Calculated properties

At the PET-OMat-S (machine-learned potential) level, ScAuNiGa in P63mc shows a volume of 16.7 Å³ per atom.
According to r2SCAN meta-GGA, NaAg2AlCl6 in Fm-3m has a volume of 23.0 Å³ per atom.
According to PET-OMat-S (machine-learned potential), SrPd2AsP3 in Imm2 (ε_biax = -1.6% in the (010) plane) has a volume of 20.3 Å³ per atom.
At the DFT (PBEsol) level, ordered CuInTe1.5S0.5 in C2 shows a volume of 27.2 Å³ per atom.
According to r2SCAN meta-GGA, Ta4Mo3 in I4/mmm ([100] axis strained uniaxially by -1%) has a volume of 16.8 Å³ per atom.
At the r²SCANh level, ScInGa2O6 in Imm2 shows a volume of 11.2 Å³ per atom.
At the HSE06 hybrid DFT level, IrN2 in P21/c (+0.5% uniaxial strain along [010]) shows a volume of 9.1 Å³ per atom.
According to DFT (PBEsol), ScAgZn6 in Amm2 has a volume of 15.3 Å³ per atom.